DFT results

BLYP gives BaFeRhO6 (P312) (remark: doubtful) a D(E) averaged from about 0.2 eV below to about 0.2 eV above EF of 0.269 states/eV per atom, a spin polarisation in the vicinity of the Fermi level of 52.93 % and a maximum site-projected spin moment of 1.956 μB. PBEsol gives the zirconium tantalum nitride Zr4TaN4 (I4/m) a D(E) averaged from about 0.2 eV below to about 0.2 eV above EF of 0.314 states/eV per atom. PBEsol predicts that intermetallic Hf5RhIr4 (P4/mmm) has a D(E) averaged from about 0.2 eV below to about 0.2 eV above EF of 0.774 states/eV per atom. HSE06 predicts that CGaV2 MAX phase has a D(E) averaged from about 0.2 eV below to about 0.2 eV above EF of 0.415 states/eV per atom. PBEsol gives the manganese mercury oxide Mn4HgO5 (I4/m) (in the unit cell of Cd4HgO5) a D(E) averaged from about 0.2 eV below to about 0.2 eV above EF of 0.438 states/eV per atom, a spin polarisation in the vicinity of the Fermi level of 86.83 % and a maximum site-projected spin moment of 4.209 μB. HSE06 gives intermetallic Sc2CuGa3 (P3m1) a D(E) averaged from about 0.2 eV below to about 0.2 eV above EF of 0.167 states/eV per atom, a Hill shear modulus of 71.18 GPa, an isotropic Young's modulus in the Voigt–Reuss–Hill (VRH) scheme of 169.5 GPa, a stiffness matrix element C11 of 194.5 GPa, a stiffness matrix element C12 of 62.03 GPa and a stiffness matrix element C13 of 40.81 GPa. r2SCAN gives Au2GeTe3 (Imm2) a D(E) averaged from about 0.2 eV below to about 0.2 eV above EF of 0.212 states/eV per atom. LDA predicts that the iron gallium germanide Fe3GaGe2 (P6/mmm) has a D(E) averaged from about 0.2 eV below to about 0.2 eV above EF of 0.572 states/eV per atom, a spin polarisation in the vicinity of the Fermi level of -57.76 % and a maximum site-projected spin moment of 1.466 μB. HSEsol predicts that the nickel silicide NiSi (Pmmn) (shear strain of +5.4% between the [010] and [100] directions) has a D(E) averaged from about 0.2 eV below to about 0.2 eV above EF of 0.193 states/eV per atom and a mean magnitude of the group velocity on the Fermi surface of 7.922 10⁵ m/s. r2SCAN gives Ti (R-3m) (+0.8% uniaxial strain along [1-100]) a D(E) averaged from about 0.2 eV below to about 0.2 eV above EF of 1.093 states/eV per atom, a mean magnitude of the group velocity on the Fermi surface of 2.954 10⁵ m/s, a strain energy per atom of 0.328 meV per atom and a stress along the uniaxial loading direction (positive for tension) of 1.019 GPa. PBEsol predicts that the hafnium bismuth nitride Hf5Bi2N3 (R-3m) (in the unit cell of Hf5In2N3) has a D(E) averaged from about 0.2 eV below to about 0.2 eV above EF of 0.441 states/eV per atom. M06-SX gives Sn3S3Se2Te (P3m1) (remark: doubtful: the average over energy may be far from the value at the Fermi level itself, and can even change the other way) a D(E) averaged from about 0.2 eV below to about 0.2 eV above EF of 0.080 states/eV per atom. LDA predicts that the lanthanum iron carbide LaFeC2 (Cc) (in the unit cell of CeFeC2) has a D(E) averaged from about 0.2 eV below to about 0.2 eV above EF of 0.615 states/eV per atom and a maximum site-projected spin moment of 0.000 μB. PBEsol predicts that Al2B2NP3 (P3m1) (uniaxial strain ∥ [11-20]: +1%, transverse dimensions constant) has a D(E) averaged from about 0.2 eV below to about 0.2 eV above EF of 0.127 states/eV per atom, a strain energy per atom of 0.893 meV per atom and a stress along the uniaxial loading direction (positive for tension) of 2.108 GPa. r²SCAN+rVV10 gives the indium lead antimonide InPbSb (P6_3mc) ((0001)-plane biaxial strain: -1.5%) a D(E) averaged from about 0.2 eV below to about 0.2 eV above EF of 0.356 states/eV per atom. HSE06 predicts that intermetallic AgZnGa2 (Cmcm) has a D(E) averaged from about 0.2 eV below to about 0.2 eV above EF of 0.260 states/eV per atom. r2SCAN predicts that CdMgSTe (I-4m2) has a D(E) averaged from about 0.2 eV below to about 0.2 eV above EF of 0.056 states/eV per atom. HSE06 predicts that the cobalt nickel silicide Co3Ni2Si5 (P4/mmm) has a D(E) averaged from about 0.2 eV below to about 0.2 eV above EF of 0.123 states/eV per atom, a spin polarisation in the vicinity of the Fermi level of 25.24 % and a maximum site-projected spin moment of 1.087 μB. HSE06 predicts that intermetallic Ti2Cu3 (I4/mmm) (shear strain of +0.75% between the [001] and [100] directions) has a D(E) averaged from about 0.2 eV below to about 0.2 eV above EF of 0.407 states/eV per atom, a spin polarisation in the vicinity of the Fermi level of -13.77 % and a maximum site-projected spin moment of 0.615 μB. HSE06+D3(BJ) predicts that S5TeW2Zr (P3m1) has a D(E) averaged from about 0.2 eV below to about 0.2 eV above EF of 0.168 states/eV per atom. r²SCAN+rVV10 gives NaBiTa2O6 (Fm-3m) a D(E) averaged from about 0.2 eV below to about 0.2 eV above EF of 0.354 states/eV per atom. r2SCAN gives intermetallic CsNaMgPb (Ama2) (remark: doubtful: the average over energy may be far from the value at the Fermi level itself, and can even change the other way) a D(E) averaged from about 0.2 eV below to about 0.2 eV above EF of 0.293 states/eV per atom. TM predicts that intermetallic Fe5Pt2 (C2/m) has a D(E) averaged from about 0.2 eV below to about 0.2 eV above EF of 0.740 states/eV per atom, a spin polarisation in the vicinity of the Fermi level of -42.42 % and a maximum site-projected spin moment of 2.797 μB. r2SCAN predicts that Zr3Au2 (I4/mmm) has a D(E) averaged from about 0.2 eV below to about 0.2 eV above EF of 0.989 states/eV per atom, a Hill shear modulus of 51.73 GPa, an isotropic Young's modulus in the Voigt–Reuss–Hill (VRH) scheme of 135.5 GPa, a stiffness matrix element C11 of 167.3 GPa, a stiffness matrix element C12 of 95.79 GPa and a stiffness matrix element C13 of 95.94 GPa.